Computed values

compound	symmetry	system	functional	remark	C$_Q$(¹⁰¹Ru) [MHz]
monoclinic zirconia	P2$_1$/c, monoclinic	$\mathrm{Ru_{Zr}}$ center, charge -3, spin 1/2, about C1 symmetry, nucleus: Ru with 4 O at 1.98 to 2.13 Å and 2 Zr at 2.68 to 2.79 Å, part of the defect and with the most spin	PBEsol on HSE06 geometries	not checked against measurements; this charge is never the stable one	98.3